Simulation summary

H-terminated Si(100)-(2×1) (one H per dimer atom), band of the umbrella of CH3 bonded to C (6 modes per cell) at the reacting site after the step Si-H* + Mo(NtBu)2(NMe2)2 → Si-Mo(NtBu)2(NMe2)* + HNMe2, 1.2 nm² cell
functional: r2SCAN+rVV10
remark: not checked against measurements; the product may have lower forms
IR band intensity per simulation cell (electric field along the surface normal): 9.3 km/mol

pristine (0001) facet of alpha-Al2O3, band of the antisymmetric N-C stretch of CH3 bonded to N (one mode per cell) at the reacting site after the step SiMe3(NMe2) → SiMe3* + NMe2*, 1.4 nm² cell
functional: GGA-PBEsol
remark: not checked against measurements; other bonds also changed, which the equation doesn't show; the product may have lower forms
IR band intensity per simulation cell (electric field along the surface normal): 0.7 km/mol

amorphous SiO2 with 4.1 OH per nm², band of the Si-O stretch of OH bonded to Si (mixed with the motion of the slab's own bonds; the higher in wavenumber of 2 such; 4 modes per cell) at the reacting site before the step O-H* + O-MoOCl3* → (O)2MoOCl2* + HCl (earlier: MoOCl4 binds at O-H and loses Cl as HCl), 1.5 nm² cell
functional: GGA-PBEsol
remark: not checked against measurements; one small patch, and a learned potential made the glass
IR band intensity per simulation cell (electric field along the surface normal): 450 km/mol

adsorbate-free Ru(0001), band of the bend of CH bonded to two C and Ru (mixed with the C-C stretch of CH bonded to two C and Ru; the highest in wavenumber of 6 such; 2 modes per cell) at the reacting site before the step C5H5* → C5H4* + H* (earlier: Cp is adsorbed alone), 1.0 nm² cell
functional: GGA-PBEsol
remark: not checked against measurements
IR band intensity per simulation cell (electric field along the surface normal): 0.0 km/mol

pristine Cu2O(111), band of the Cu-O stretch of O bonded to three Cu and Hf (mixed with the symmetric Hf-O stretch of O bonded to three Cu and Hf; the higher in wavenumber of 2 such; one mode per cell) at the reacting site after the step HfCl4 → HfCl3* + Cl*, 1.2 nm² cell
functional: GGA-PBEsol
remark: not checked against measurements; another termination may be more stable; the product may have lower forms
IR band intensity per simulation cell (electric field along the surface normal): 61 km/mol

amorphous InGaZnO4 slab bearing 6.9 OH per square nanometer of surface, band of the W-O stretch of OH bonded to Ga and W (mixed with the bend of OH bonded to Ga and In; one mode per cell) at the reacting site before the step O-H* + O-WF5* → (O)2WF4* + HF (earlier: WF6 binds at O-H and loses F as HF), 1.2 nm² cell
functional: rev-vdW-DF2
remark: not checked against measurements; one small patch, and a learned potential made the glass
IR band intensity per simulation cell (electric field along the surface normal): 4.5 km/mol

adsorbate-free Ir(111), band of the symmetric Si-F stretch of F bonded to Si (one mode per cell) at the reacting site before the step F* + SiF3* → SiF4 (earlier: SiF4 dissociates at its bond to F), 1.0 nm² cell
functional: GGA-PBEsol
remark: not checked against measurements
IR band intensity per simulation cell (electric field along the surface normal): 79 km/mol

bare W(110), band of the skeletal bend at CH bonded to two C and two W (mixed with the W-C stretch of CH bonded to two C and W; one mode per cell) at the reacting site after the step RuCp2 → Ru(C5H5)* + C5H5*, 1.1 nm² cell
functional: rev-vdW-DF2
remark: not checked against measurements; the product may have lower forms
IR band intensity per simulation cell (electric field along the surface normal): 0.0 km/mol

β-Si3N4(0001) with surface densities of 6.0 nm⁻² for NH2 and 6.0 nm⁻² for NH, band of the rock of NH2 bonded to Si (2 modes per cell) at the reacting site before the step N-HfCl(NH2)2* + NH3 → N-Hf(NH2)3* + HCl (earlier: HfCl4 binds at N-H and loses Cl as HCl, then NH3 replaces the grafted group's Cl with NH2, releasing HCl (twice)), 1.5 nm² cell
functional: GGA-PBEsol
remark: not checked against measurements; rough, from few k-points
IR band intensity per simulation cell (sum over both field directions parallel to the surface): 120 km/mol

H-saturated Si0.5Ge0.5(100)-(2×1) with one H per dimerized surface atom, band of the Si-H stretch of SiH bonded to three Ge (one mode per cell) at the reacting site before the step Si-H* + Hf(NEtMe)4 → Si-Hf(NEtMe)3* + HNEtMe, 1.2 nm² cell
functional: GGA-PBEsol
remark: not checked against measurements; one random arrangement of the alloy
IR band intensity per simulation cell (electric field along the surface normal): 16 km/mol

hydroxylated monoclinic HfO2(-111), with 2.3 terminal OH and 2.3 bridging OH per nm², band of the Hf-O stretch of OH bonded to two Hf (mixed with the bend of OH bonded to two Hf; the higher in wavenumber of 2 such; one mode per cell) at the reacting site after the step O-H* + HfCl4 → O-HfCl3* + HCl, 1.3 nm² cell
functional: GGA-PBEsol
remark: not checked against measurements; the product may have lower forms; less sure, as it couples to atoms that were held; rough, from few k-points
IR band intensity per simulation cell (sum over both field directions parallel to the surface): 84 km/mol

Ge(100)-(2×1), with one SH and one H on each dimer, and every SH on the same side of the row, band of the S-H stretch of SH bonded to Ge and Hf (one mode per cell) at the reacting site after the step S-H* + HfCl4 → S-HfCl3* + HCl, 1.3 nm² cell
functional: GGA-PBEsol
remark: not checked against measurements; the product may have lower forms; rough, from few k-points
IR band intensity per simulation cell (sum over both field directions parallel to the surface): 32 km/mol

AlN(10-10) fully covered with Al–NH2 and N–H groups (one adsorbate per top-layer Al or N), band of the C-C stretch of CH3 bonded to C (mixed with the N-C stretch of CH2 bonded to C and N; rock of CH3 bonded to C; the lower in wavenumber of 2 such; 3 modes per cell) at the reacting site after the step N-H* + Hf(NEtMe)4 → N-Hf(NEtMe)3* + HNEtMe, 0.9 nm² cell
functional: GGA-PBEsol
remark: not checked against measurements; the product may have lower forms; rough, from few k-points
IR band intensity per simulation cell (sum over both field directions parallel to the surface): 190 km/mol

adsorbate-free Mo(110), band of the antisymmetric Mo-C stretch of C bonded to Co, three Mo and O (the higher in wavenumber of 2 such; one mode per cell) at the reacting site after the step CoCp(CO)2 → Co(C5H5)(CO)* + CO*, 1.1 nm² cell
functional: rev-vdW-DF2
remark: not checked against measurements; the product may have lower forms
IR band intensity per simulation cell (electric field along the surface normal): 0.3 km/mol